Q: What does r2SCAN give for ScAu₄Sn (No. 216)?
A: The density of states within about 0.4 eV of the Fermi level is 0.559 states/eV per atom and the highest zone-centre vibration of the computed cell is 218.1 cm⁻¹.

Task: estimate the HSE06 result for In₃B₂P₂As₃ (No. 160).
Answer: volume 21.2 Å³ per atom

Q: What does HSE06 give for AgCdSeF (P4/nmm) (on the lattice of AgPbSeF)?
A: The computed band gap is 0.00 eV.

Task: estimate the r2SCAN result for Mg₃Zn₃HfO₈ (No. 12) (remark: doubtful).
Answer: hole mass (harmonic mean over directions) 0.866 m_e

Task: estimate the r2SCAN+D3(BJ) result for KNa₂PO₃S (No. 8) (biaxial ε_∥ = -1.5%, (001) plane).
Answer: mean electronic relative permittivity 2.664 and long-wavelength refractive index (mean over directions) 1.632

Q: What does LDA give for MgZrIrIn (No. 216) (+1.5% uniaxial deformation along [110])?
A: The computed smallest direct gap is 1.170 eV.

Q: What does PET-OMat-S (machine-learned potential) give for CaMgAgLa (No. 216)?
A: The volume is 28.8 Å³ per atom.

Q: What does PBEsol give for Cs₂PbF₆ (No. 164) (pressure: 1.5 GPa)?
A: The computed smallest direct gap is 3.827 eV.